HSE06 on r²SCAN+rVV10 geometries predicts that the ilmenite phase of SrZrO3 (R-3 phase, no external stress) (remark: not checked against measurements; the ilmenite-type cell's phonons weren't tested) has a calculated band gap of 6.40 eV.
HSE06 on r²SCAN+rVV10 geometries gives polar o-ZrO2 with 3.12% of the cations replaced by Sr and 1.56% of the O sites left vacant as compensation ((001) film, ε_xx = ε_yy = +2%, single SQS cell (Zr31SrO63), lowest unconstrained switching pathway found, 32 f.u. switched) a calculated band gap (at the transition state) of 5.07 eV.
hybrid DFT (HSE06) predicts that baddeleyite-type (P21/c) ZrO2 with Ge substituting 3.12% of the cations and uncompensated vacancies on 3.12% of the O sites (fully relaxed Zr31GeO62 supercell, one special quasi-random structure) (remark: not checked against measurements) has a calculated band gap (counting any defect levels) of 2.16 eV.
HSE06 on r²SCAN+rVV10 geometries predicts that 5-ML MoS2 with AbA/CaC/AcA/CaC/AbA interlayer registry (stacking written from the bottom layer up, anion sites capitalized) (remark: not checked against measurements) has a calculated band gap of 1.54 eV.
DFT (r2SCAN) predicts that polar orthorhombic (Pca21) Hf0.5Zr0.5O2 with Ca on 3.12% of the cation sites and compensating vacancies on 1.56% of the O sites ((111) film at +2% biaxial strain, one quasi-random Zr16Hf15CaO63 cell) (remark: not checked against measurements) has a calculated band gap (counting any defect levels) of 4.03 eV.
HSE06 on r²SCAN+rVV10 geometries predicts that Mg:HfO2 in the antipolar Pbca phase, 3.12 cation% Mg, with compensating V_O on 1.56% of O sites (coherent with the (111) plane of the polar phase at -2% biaxial strain, in its own most stable orientation, one SQS supercell (Hf31MgO63)) (remark: not checked against measurements) has a calculated band gap (counting any defect levels) of 5.53 eV.
DFT (LDA) predicts that wz-AlN with In on 25% of all cation sites, ordered into alternate cation layers along c (relaxed lattice, Al36In12N48 simulation cell) (remark: the same calculation in HSE06 missed its lab check) has a calculated band gap (counting any defect levels) of 2.18 eV.
hybrid DFT (HSE06) predicts that Zr-doped o-HfO2 (Pca2₁) at 75% of the cation sites, with the dopants layered in successive adjacent cation planes perpendicular to a (relaxed lattice, Zr24Hf8O64 simulation cell) has a calculated band gap (counting any defect levels) of 5.66 eV.
HSE06 on r²SCAN+rVV10 geometries predicts that tetragonal P42/nmc Hf0.5Zr0.5O2 with Ti substituting 3.12% of the cations (fully relaxed Zr16Hf15TiO64 supercell, one special quasi-random structure) (remark: not checked against measurements) has a calculated band gap (counting any defect levels) of 5.23 eV.
HSE06 on r²SCAN+rVV10 geometries predicts that hexagonal wurtzite AlN containing boron on 8.33% of cation sites, arranged as whole columns along [0001] (no applied stress, Al44B4N48 supercell, polarity inversion in 48 f.u. via the lowest-energy unconstrained route found) has a calculated band gap (at the transition state) of 5.32 eV.
HSE06 on r²SCAN+rVV10 geometries predicts that orthorhombic ZrO2 (space group Pbca, antipolar) (pinned to the (001) surface mesh of the polar phase at +1% biaxial strain, own lowest-energy film orientation) (remark: not checked against measurements) has a calculated band gap of 5.46 eV.
HSE06 on r²SCAN+rVV10 geometries gives wurtzite AlN, 180° domain wall, (21-30) wall plane (at -4% biaxial strain transverse to the polar axis, IDB* domain wall, kink-to-kink distance 2½ cells, step carried by the kinks already present) (remark: not checked against measurements; small changes of the gap are unreliable) a calculated band gap (of a single domain, on the supercell's k-mesh) of 6.09 eV, a calculated band gap (with the walls, on the supercell's k-mesh) of 6.15 eV, a VBM position relative to the single-domain VBM of -0.05 eV and a ΔE_c relative to a single domain of 0.01 eV.
DFT (r2SCAN) gives t-HfO2:Al (P42/nmc) with 12.5% Al on the cation sublattice and 3.12% charge-compensating V_O on the O sublattice (coherent with the (001) plane of the polar phase at +2% biaxial strain, in its own most stable orientation, one SQS supercell (Hf28Al4O62)) (remark: not checked against measurements; the tetragonal cell is distorted, and is tetragonal only on average) a calculated band gap (counting any defect levels) of 4.65 eV.
HSE06 on r²SCAN+rVV10 geometries gives Mg-doped m-HfO2 (P21/c), 6.25 cat% Mg, with 3.12% compensating O vacancies (coherent with the (001) plane of the polar phase at 0% biaxial strain, in its own most stable orientation, one SQS supercell (Hf30Mg2O62)) (remark: not checked against measurements) a calculated band gap (counting any defect levels) of 5.35 eV.
hybrid DFT (HSE06) predicts that wurtzite AlN with Ga on 16.7% of the cation sites and Y on 16.7% of the cation sites (stress-free, one quasi-random Al32Ga8Y8N48 cell) (remark: this method missed its lab check) has a calculated band gap (counting any defect levels) of 4.15 eV.
HSE06 on r²SCAN+rVV10 geometries gives a 2D In2S3 monolayer of the α-In2Se3 structure type (biaxial strain: -1%, starting geometry for relaxation: polar, metal coordination: 4 (bottom), 6 (top)) (remark: not checked against measurements; another form is lower than the polar one) a calculated band gap of 2.11 eV.